Simulation summary

Within DD-RSH-CAM, Pb2ZrSnO6 (Pmm2) (remark: doubtful: the k-points may have missed a band edge, or a crossing of bands) is found to have a calculated E_gap of 4.61 eV.
Pd3ZnO6 (Cmmm) (-1.5% uniaxial strain along [010]) was studied in WC, where its calculated E_gap equals 0.19 eV.